Calculated properties

## 4H-SiC, W incorporated on the Si sublattice (W_Si), 4H structure, k site of the Si sublattice, defect charge +2, phonon-carrier scattering excluded, isotropic average
HSE06 (partly with r2SCAN force constants) + T-matrix and Boltzmann transport results
remark: the same calculation in r2SCAN missed its lab check on dopants that give free carriers; the defect's scattering is probably a little low; from a small supercell, whose images affect the defect strongly
lattice thermal conductivity at 300 K (1e17 defects/cm³): 462 W/(m K)
lattice thermal conductivity at 300 K (1e18 defects/cm³): 413 W/(m K)
lattice thermal conductivity at 300 K (1e19 defects/cm³): 295 W/(m K)
lattice thermal conductivity at 300 K (1e20 defects/cm³): 130 W/(m K)

## α-Al2O3 [R-3c], F in an interstitial position (F_i), q = -1, without phonon-carrier scattering, orientational average
PBEsol (partly with r2SCAN force constants) + T-matrix and Boltzmann transport results
remark: the same calculation in r2SCAN missed its lab check on dopants that give free carriers; the defect's scattering is probably a little low
lattice thermal conductivity at 300 K (1e17 defects/cm³): 36.5 W/(m K)
lattice thermal conductivity at 300 K (1e18 defects/cm³): 36.4 W/(m K)
lattice thermal conductivity at 300 K (1e19 defects/cm³): 35.6 W/(m K)
lattice thermal conductivity at 300 K (1e20 defects/cm³): 30.6 W/(m K)
lattice thermal conductivity at 300 K (1e21 defects/cm³): 18.4 W/(m K)

## C [Fd-3m], Al in an interstitial position (Al_i), -1 charge state, 1 × 10²⁰ defects per cm³, excluding phonon scattering by free carriers
HSE06 (partly with r2SCAN force constants) + T-matrix and Boltzmann transport results
remark: the same calculation in r2SCAN missed its lab check on dopants that give free carriers; from a small supercell, whose images affect the defect strongly
lattice thermal conductivity at 300 K (free paths limited by boundaries to 20 nm): 53.3 W/(m K)
lattice thermal conductivity at 300 K (free paths limited by boundaries to 100 nm): 117 W/(m K)
lattice thermal conductivity at 300 K (free paths limited by boundaries to 1000 nm): 220 W/(m K)

## GaInZnO4 [R3m], Nb incorporated on the Zn sublattice (Nb_Zn), ordered structure, charge state +3, phonon-carrier scattering neglected, defect concentration 1×10²⁰ cm⁻³, directionally averaged
r2SCAN + T-matrix and Boltzmann transport results
remark: this method missed its lab check on dopants that give free carriers; the defect's scattering is probably a little low; the real, disordered material conducts heat much less well
lattice thermal conductivity at 300 K (with only the defect's force-constant change): 17.8 W/(m K)

## B1 MgO, Li incorporated on the Mg sublattice (Li_Mg), -1 charge state, 1 × 10²⁰ defects per cm³, excluding phonon scattering by free carriers
PBEsol (partly with r2SCAN force constants) + T-matrix and Boltzmann transport results
remark: the same calculation in r2SCAN missed its lab check on dopants that give free carriers
lattice thermal conductivity at 300 K (with only the defect's mass change): 51.4 W/(m K)